Calculated properties

- CdCa3Br8 (R-3m): r²SCAN+rVV10 valence-band separation E_v1 − E_v2 0.05 eV
- C4H6O2N2 (P21/c): r²SCAN+rVV10 valence-band separation E_v1 − E_v2 0.00 eV
- B1 radium sulphide: r²SCAN+rVV10 valence-band separation E_v1 − E_v2 0.00 eV
- SnZnCa2O5 (Cmc21): r²SCAN valence-band separation E_v1 − E_v2 0.00 eV
- K2PrZrP3O12 (P213): r²SCAN valence-band separation E_v1 − E_v2 0.00 eV
- CuTlPS3 (P21/c): r²SCAN valence-band separation E_v1 − E_v2 0.00 eV
- C8H5NO4 (Pna21): r²SCAN+rVV10 valence-band separation E_v1 − E_v2 0.00 eV
- NaCa2TcN4 (Pmn21): r²SCAN valence-band separation E_v1 − E_v2 0.00 eV
- ordered FrI0.25Cl0.75 (Cmmm): r²SCAN+rVV10 valence-band separation E_v1 − E_v2 0.04 eV
- Pb4SnSe5 (R-3m): r²SCAN+rVV10 valence-band separation E_v1 − E_v2 0.69 eV
- V8K2O21 (C2/m): r²SCAN valence-band separation E_v1 − E_v2 0.03 eV
- Li5H4F (R-3m): r²SCAN valence-band separation E_v1 − E_v2 0.67 eV
- InYLa2O6 (P21/c): r²SCAN valence-band separation E_v1 − E_v2 0.00 eV
- MgTeO4 (P21/c): r²SCAN valence-band separation E_v1 − E_v2 0.23 eV
- CdAgK2Br5 (Cmc21): r²SCAN+rVV10 valence-band separation E_v1 − E_v2 0.00 eV
- WMo2Se6 (P-6m2): r²SCAN+rVV10 valence-band separation E_v1 − E_v2 0.21 eV
- Ba2Si2Te5 (Pna21): r²SCAN+rVV10 valence-band separation E_v1 − E_v2 0.00 eV
- HfMgBa2Se5 (Cmc21): r²SCAN+rVV10 valence-band separation E_v1 − E_v2 0.03 eV
- Ca2B8O15H2 (P-1): r²SCAN valence-band separation E_v1 − E_v2 0.07 eV
- MoCsHP2O9 (P21/c): r²SCAN valence-band separation E_v1 − E_v2 0.00 eV
- TlNaSO4 (P31c): r²SCAN valence-band separation E_v1 − E_v2 0.12 eV
- C10H8N12O2Zn2 (C2/c): r²SCAN+rVV10 valence-band separation E_v1 − E_v2 0.16 eV
- Rb2GeTe3O12 (R-3m): r²SCAN valence-band separation E_v1 − E_v2 0.07 eV
- YBa3As3 (P21/c): r²SCAN+rVV10 valence-band separation E_v1 − E_v2 0.00 eV